DFT results

Calculations on NaHPO3F (space group Cc) with r2SCAN+rVV10 yield a formation energy of -2.24 eV/atom.
Calculations on NaPF6 (space group R-3m, rhombohedral) with HSE06 yield a formation energy of -2.85 eV/atom.
With PBE, we obtain for Cs2CuNbSe4 (space group Fddd, orthorhombic) a formation energy of -1.01 eV/atom.
Calculations on Na3Gd3Se2S4 (space group P-3m1, trigonal) with PBE yield a formation energy of -1.80 eV/atom.
With r²SCAN, we obtain for TaCo2Os (space group P4/mmm, tetragonal) a formation energy of -0.13 eV/atom.
With PBE, we obtain for BaCa2I3Br3 (space group P2/m, monoclinic) a formation energy of -1.89 eV/atom.
With r²SCAN, we obtain for RbYBeF6 (space group P21/m, monoclinic) a formation energy of -3.90 eV/atom.
Calculations on ScTeCl (space group P63mc, hexagonal) with PBE yield a formation energy of -1.57 eV/atom.
Calculations on Li3TaS4 (space group Pmn21, orthorhombic) with r²SCAN yield a formation energy of -1.37 eV/atom.
Calculations on RbGe2Br3Cl2 (space group Ama2, orthorhombic) with r2SCAN+rVV10 yield a formation energy of -1.07 eV/atom.
With r²SCAN, we obtain for RbAu3S2 (space group P-3m1, trigonal) a formation energy of -0.53 eV/atom.
Calculations on (NS2F2)(BF4) (space group Imm2, orthorhombic) with r2SCAN+D4 yield a formation energy of -1.74 eV/atom.